{"formula": "clean NiSi(010) slab (Miller indices referred to the Pnma cell with b shortest)", "case": "C atom (bonded to 3 H and N; one of 8 alike) of intact adsorbed Hf(NMe2)4, at a coverage of 0.44/nm²", "xc": "r2SCAN+rVV10", "remark": "the thin slab distorts; the surface is metastable, as it has a lower form; partly dissociated, with a bond stretched by over 18%", "shortest bond length C-H [Å]": 1.09, "longest bond length C-H [Å]": 1.10, "bond length C-N [Å]": 1.46, "height above the adsorbate-free surface's top heavy atom [Å]": 4.9}